{"formula": "SrYAu2Ga2", "sg": "P-3m1", "xc": "DFT (r2SCAN)", "elastic constant (C11) [GPa]": 152, "elastic constant (C12) [GPa]": 54.7, "elastic constant (C13) [GPa]": 37.7, "elastic constant (C33) [GPa]": 84.5, "elastic constant (C44) [GPa]": 27.5, "elastic constant (C14) [GPa]": 3.8}
{"formula": "tetragonal V2Hf2GeSi", "sg": "No. 99", "xc": "DFT (r2SCAN)", "elastic constant (C11) [GPa]": 224, "elastic constant (C12) [GPa]": 179, "elastic constant (C13) [GPa]": 93.7, "elastic constant (C33) [GPa]": 338, "elastic constant (C44) [GPa]": 113, "elastic constant (C66) [GPa]": 167}
{"formula": "paranatrolite (Na2Al2Si3O10·3H2O)", "xc": "DFT (r2SCAN)", "elastic constant (C44) [GPa]": 45.7, "elastic constant (C55) [GPa]": 28.3, "elastic constant (C66) [GPa]": 25.0, "elastic constant (C15) [GPa]": -5.6, "elastic constant (C25) [GPa]": -5.9, "elastic constant (C35) [GPa]": -0.6}
{"formula": "monoclinic PdFe2Zr8", "sg": "No. 12", "xc": "DFT (r2SCAN)", "elastic constant (C46) [GPa]": -0.2}
{"formula": "hexagonal Ga3PtY3Si2", "sg": "No. 189", "xc": "DFT (r2SCAN)", "elastic constant (C11) [GPa]": 126, "elastic constant (C12) [GPa]": 82.2, "elastic constant (C13) [GPa]": 63.3, "elastic constant (C33) [GPa]": 191, "elastic constant (C44) [GPa]": 82.8}
{"formula": "monoclinic MoNbAs4", "sg": "No. 8", "xc": "DFT (r2SCAN)", "elastic constant (C46) [GPa]": 18.2}
{"formula": "orthorhombic Sn2Sr3S7", "sg": "No. 55", "xc": "DFT (r2SCAN)", "elastic constant (C44) [GPa]": 28.3, "elastic constant (C55) [GPa]": 27.2, "elastic constant (C66) [GPa]": 22.4}
{"formula": "monoclinic In3Ag8", "sg": "No. 12", "xc": "DFT (r2SCAN)", "elastic constant (C44) [GPa]": 38.8, "elastic constant (C55) [GPa]": 20.0, "elastic constant (C66) [GPa]": 39.8, "elastic constant (C15) [GPa]": -16.6, "elastic constant (C25) [GPa]": 1.6, "elastic constant (C35) [GPa]": 14.8}
{"formula": "monoclinic C10H10ClNO", "sg": "No. 4", "xc": "r2SCAN+rVV10", "elastic constant (C46) [GPa]": 1.2}
{"formula": "tetragonal Ga2BaTe4", "sg": "No. 97", "xc": "r2SCAN+rVV10", "elastic constant (C11) [GPa]": 40.9, "elastic constant (C12) [GPa]": 17.6, "elastic constant (C13) [GPa]": 15.9, "elastic constant (C33) [GPa]": 64.5, "elastic constant (C44) [GPa]": 18.4, "elastic constant (C66) [GPa]": 15.5}
{"formula": "orthorhombic ZrGeTe3Se", "sg": "No. 36", "xc": "r2SCAN+rVV10", "elastic constant (C11) [GPa]": 94.9, "elastic constant (C12) [GPa]": 13.1, "elastic constant (C13) [GPa]": 12.7, "elastic constant (C22) [GPa]": 28.4, "elastic constant (C23) [GPa]": 12.9, "elastic constant (C33) [GPa]": 71.6}
{"formula": "orthorhombic TaAsTe", "sg": "No. 71", "xc": "DFT (r2SCAN)", "elastic constant (C11) [GPa]": 148, "elastic constant (C12) [GPa]": 52.4, "elastic constant (C13) [GPa]": 90.8, "elastic constant (C22) [GPa]": 167, "elastic constant (C23) [GPa]": 72.3, "elastic constant (C33) [GPa]": 211}
{"formula": "monoclinic TeSO4", "sg": "No. 9", "xc": "DFT (r2SCAN)", "elastic constant (C44) [GPa]": 20.7, "elastic constant (C55) [GPa]": 17.8, "elastic constant (C66) [GPa]": 28.3, "elastic constant (C15) [GPa]": 18.7, "elastic constant (C25) [GPa]": -6.1, "elastic constant (C35) [GPa]": -1.4}
{"formula": "monoclinic NiTaHfP", "sg": "No. 11", "xc": "DFT (r2SCAN)", "elastic constant (C11) [GPa]": 361, "elastic constant (C12) [GPa]": 153, "elastic constant (C13) [GPa]": 130, "elastic constant (C22) [GPa]": 348, "elastic constant (C23) [GPa]": 151, "elastic constant (C33) [GPa]": 311}
{"formula": "Na3GaS3", "sg": "P21/c", "xc": "DFT (r2SCAN)", "elastic constant (C46) [GPa]": 4.7}
{"formula": "monoclinic PdAgF3", "sg": "No. 11", "xc": "DFT (r2SCAN)", "elastic constant (C11) [GPa]": 45.6, "elastic constant (C12) [GPa]": 45.4, "elastic constant (C13) [GPa]": 53.0, "elastic constant (C22) [GPa]": 84.3, "elastic constant (C23) [GPa]": 54.3, "elastic constant (C33) [GPa]": 69.1}
{"formula": "orthorhombic RhPtBa2N2", "sg": "No. 47", "xc": "DFT (r2SCAN)", "elastic constant (C44) [GPa]": 33.1, "elastic constant (C55) [GPa]": 28.5, "elastic constant (C66) [GPa]": 23.0}
{"formula": "tetragonal YBa3B24", "sg": "No. 123", "xc": "DFT (r2SCAN)", "elastic constant (C11) [GPa]": 427, "elastic constant (C12) [GPa]": 25.1, "elastic constant (C13) [GPa]": 24.8, "elastic constant (C33) [GPa]": 423, "elastic constant (C44) [GPa]": 85.4, "elastic constant (C66) [GPa]": 101}
{"formula": "AgFe2Mo3O12", "sg": "P-1", "xc": "r2SCAN+U", "elastic constant (C24) [GPa]": -2.4, "elastic constant (C25) [GPa]": -7.0, "elastic constant (C26) [GPa]": 8.6, "elastic constant (C34) [GPa]": -0.7, "elastic constant (C35) [GPa]": -15.8, "elastic constant (C36) [GPa]": -3.4}
{"formula": "Ag5Au5Zn2", "sg": "C2/m", "xc": "DFT (r2SCAN)", "elastic constant (C46) [GPa]": 2.3}
{"formula": "trigonal InPt2Te3", "sg": "No. 164", "xc": "r2SCAN+rVV10", "elastic constant (C11) [GPa]": 124, "elastic constant (C12) [GPa]": 43.5, "elastic constant (C13) [GPa]": 35.2, "elastic constant (C33) [GPa]": 61.5, "elastic constant (C44) [GPa]": 28.3, "elastic constant (C14) [GPa]": 15.0}
{"formula": "tetragonal Ni12SiSb3", "sg": "No. 123", "xc": "DFT (r2SCAN)", "elastic constant (C11) [GPa]": 284, "elastic constant (C12) [GPa]": 152, "elastic constant (C13) [GPa]": 156, "elastic constant (C33) [GPa]": 279, "elastic constant (C44) [GPa]": 82.5, "elastic constant (C66) [GPa]": 86.7}
{"formula": "tetragonal Ni4La2GeAs3", "sg": "No. 115", "xc": "DFT (r2SCAN)", "elastic constant (C11) [GPa]": 196, "elastic constant (C12) [GPa]": 80.5, "elastic constant (C13) [GPa]": 93.9, "elastic constant (C33) [GPa]": 186, "elastic constant (C44) [GPa]": 70.4, "elastic constant (C66) [GPa]": 50.4}
{"formula": "trigonal ZnCu6Y2", "sg": "No. 164", "xc": "DFT (r2SCAN)", "elastic constant (C11) [GPa]": 136, "elastic constant (C12) [GPa]": 72.0, "elastic constant (C13) [GPa]": 92.9, "elastic constant (C33) [GPa]": 142, "elastic constant (C44) [GPa]": 37.4, "elastic constant (C14) [GPa]": 21.4}
{"formula": "Ba2SnBiAs", "sg": "P21/m", "xc": "r2SCAN+rVV10", "remark": "elastically unstable", "elastic constant (C46) [GPa]": 5.4}
{"formula": "orthorhombic InCa3As3", "sg": "No. 62", "xc": "r2SCAN+rVV10", "elastic constant (C44) [GPa]": 36.4, "elastic constant (C55) [GPa]": 33.8, "elastic constant (C66) [GPa]": 33.7}
{"formula": "orthorhombic ZrCrInS3", "sg": "No. 63", "xc": "DFT (r2SCAN)", "elastic constant (C44) [GPa]": 20.3, "elastic constant (C55) [GPa]": 31.0, "elastic constant (C66) [GPa]": 13.9}
{"formula": "AgZn3(CO3)4", "sg": "C2", "xc": "DFT (r2SCAN)", "elastic constant (C44) [GPa]": 34.2, "elastic constant (C55) [GPa]": 56.1, "elastic constant (C66) [GPa]": 49.8, "elastic constant (C15) [GPa]": -24.6, "elastic constant (C25) [GPa]": -21.8, "elastic constant (C35) [GPa]": -30.1}
{"formula": "Eu2Cd2As3", "sg": "C2/m", "xc": "r2SCAN+rVV10", "elastic constant (C46) [GPa]": -3.3}
{"formula": "orthorhombic Mg2SiO4", "sg": "No. 70", "xc": "DFT (r2SCAN)", "elastic constant (C44) [GPa]": 37.0, "elastic constant (C55) [GPa]": 91.1, "elastic constant (C66) [GPa]": 61.8}
{"formula": "monoclinic BiSn3In", "sg": "No. 11", "xc": "r2SCAN+rVV10", "elastic constant (C46) [GPa]": -5.5}
{"formula": "Sc6Ge2PSe3", "sg": "C2/m", "xc": "DFT (r2SCAN)", "elastic constant (C46) [GPa]": -7.5}